formula & space group & functional & result \\
\hline
Th₅IrGa₃P₃ & P3m1, #156 & r²SCAN & density 9.59 g/cm3; energy above the lowest-energy combination of other phases 63 meV per atom; cohesion energy 5.86 eV/atom; total DOS at the Fermi energy 0.52 per eV per atom \\
MnIr₃ & R3̄m, #166 & r²SCAN & density 18.77 g/cm3; energy above the lowest-energy combination of other phases 78 meV per atom; cohesion energy 6.32 eV/atom; total DOS at the Fermi energy 0.77 per eV per atom \\
TiMoSi₂ & P2₁, #4 & r²SCAN & density 5.68 g/cm3; energy above the lowest-energy combination of other phases 171 meV per atom; cohesion energy 5.39 eV/atom; total DOS at the Fermi energy 0.38 per eV per atom \\
SrSiH₆ & C2/c, #15 & r²SCAN & density 2.60 g/cm3; energy above the lowest-energy combination of other phases -30 meV per atom; cohesion energy 2.84 eV/atom \\
Bi₂SnS₅ & P2₁/m, #11 & r²SCAN+rVV10 & density 5.84 g/cm3; energy above the lowest-energy combination of other phases 23 meV per atom; cohesion energy 3.45 eV/atom \\
Co₁₂Ni₁₀PtB₆ & Fm3̄m, #225 & r²SCAN & density 9.09 g/cm3; energy above the lowest-energy combination of other phases 86 meV per atom; cohesion energy 5.14 eV/atom; total DOS at the Fermi energy 1.04 per eV per atom \\
HfOsB₂ & Pnma, #62 & r²SCAN & density 14.26 g/cm3; cohesion energy 7.43 eV/atom; total DOS at the Fermi energy 0.206 per eV per atom \\
Th5CdAs4 & R3m & r²SCAN+rVV10 & density 9.34 g/cm3; energy above the lowest-energy combination of other phases 113 meV per atom; cohesion energy 5.73 eV/atom; total DOS at the Fermi energy 0.62 per eV per atom \\
RbFeO2 & P212121 & r²SCAN+U & density 4.26 g/cm3; energy above the lowest-energy combination of other phases -84 meV per atom \\
ScTaFe4Al2 & P4/mmm & r²SCAN & density 7.48 g/cm3; energy above the lowest-energy combination of other phases 143 meV per atom; cohesion energy 4.87 eV/atom; total DOS at the Fermi energy 0.86 per eV per atom \\
Sc₂GaTiO₅ & Cm, #8 & r²SCAN+U & density 3.98 g/cm3; energy above the lowest-energy combination of other phases 50 meV per atom; total DOS at the Fermi energy 0.04 per eV per atom \\
BaVO₃ & I4/mcm, #140 & r²SCAN+U & density 6.31 g/cm3; energy above the lowest-energy combination of other phases 73 meV per atom \\
TiW₃Si₂ & Fdd2, #43 & r²SCAN & density 12.47 g/cm3; energy above the lowest-energy combination of other phases 32 meV per atom; cohesion energy 6.66 eV/atom; total DOS at the Fermi energy 0.46 per eV per atom \\
NiSi(BO₃)₂ & R3̄, #148 & r²SCAN+U & density 4.20 g/cm3; energy above the lowest-energy combination of other phases 47 meV per atom \\
Sr₅P₃ & R3̄m, #166 & r²SCAN & density 3.53 g/cm3; cohesion energy 3.53 eV/atom; total DOS at the Fermi energy 0.253 per eV per atom \\
LiB2H7 & P4122 & r²SCAN & density 0.67 g/cm3; energy above the lowest-energy combination of other phases 61 meV per atom; cohesion energy 3.24 eV/atom \\